First-principles data

We ran PBE0-D3(BJ) on the gas-phase reaction BiCl2(NHMe) → BiCl2 + NHMe and found that its Bi-N distance to the leaving ligand in the reactant is 2.098 Å, its total Wiberg-Mayer bond order to the leaving ligand is 0.92, its relaxed force constant of the bond that breaks is 239 N/m, its Bader charge on the leaving ligand in the reactant is -0.42 e and its electronic dissociation energy to unrelaxed fragments is 236 kJ/mol.

When the gas-phase reaction BiMe2(NMe2) → BiMe2 + NMe2 is calculated with PBE0-D3(BJ), the Bi-N distance to the leaving ligand in the reactant is 2.153 Å, the total Wiberg-Mayer bond order to the leaving ligand is 0.83, the relaxed force constant of the bond that breaks is 203 N/m, the Bader charge on the leaving ligand in the reactant is -0.49 e and the electronic dissociation energy to unrelaxed fragments is 194 kJ/mol.

We ran PBE0-D3(BJ) on the gas-phase reaction BiH2(NMe2) → BiH2 + NMe2 and found that its Bi-N distance to the leaving ligand in the reactant is 2.143 Å, its total Wiberg-Mayer bond order to the leaving ligand is 0.86, its relaxed force constant of the bond that breaks is 212 N/m, its Bader charge on the leaving ligand in the reactant is -0.46 e and its electronic dissociation energy to unrelaxed fragments is 179 kJ/mol.